With r2SCAN+rVV10, we obtain for the ligand transfer O* + CF4 → O-CF3* + F*, which hands F to a top Hf atom (originally bonded to 6 O) on clean m-HfO₂(1̄11) (1.31 nm² cell) a Bader charge on the reacting Hf atom in the transition state of 2.76 e, a Bader charge on the reacting O atom in the transition state of -1.16 e, a Bader charge on the reacting C atom in the transition state of 2.39 e and a Bader charge on the reacting F atom in the transition state of -0.63 e.
With r2SCAN+rVV10, we obtain for the reaction O-Hf(OMe)3* → O-HfH(OMe)2* + H2C=O (β-hydride elimination; following O-H* + Hf(OMe)4 → O-Hf(OMe)3* + MeOH; the grafted Hf is bonded to one O and one OH of the surface) on hydroxylated α-cristobalite SiO₂(101) with 4.9 single silanols per nm² (1.63 nm² cell) (remark: the saddle may be that of another motion) a Bader charge on the reacting Hf atom in the transition state of 2.61 e, a Bader charge on the reacting C atom in the transition state of 1.04 e, a Bader charge on the reacting O atom in the transition state of -1.20 e and a Bader charge on the reacting H atom in the transition state of -0.56 e.